First-principles data

GFN1-xTB (tight binding) run on rhombohedral CdPb3Se2Te2 (R-3m) finished: polycrystalline shear modulus in the Voigt-Reuss-Hill approximation = 22.93 GPa, polycrystalline Young's modulus (Hill) = 62.14 GPa, second-order elastic constant C11 = 97.14 GPa, second-order elastic constant C12 = 51.97 GPa, second-order elastic constant C13 = 62.24 GPa, second-order elastic constant C33 = 96.45 GPa